{"formula": "defect complex of an oxygen vacancy and an added fluorine atom near the a-SiO₂/a-InGaZnO₄ heterointerface (model 2)", "case": "within non-crystalline InGaZnO₄, 2.1 Å from interface no. 2", "xc": "r2SCAN", "remark": "one site in one model; a lower structure may be missing; not checked against measurements", "binding energy (positive if bound) relative to interstitial F 7.0 Å into the amorphous InGaZnO₄, Fermi level at the VBM of amorphous InGaZnO₄ [eV]": 1.11}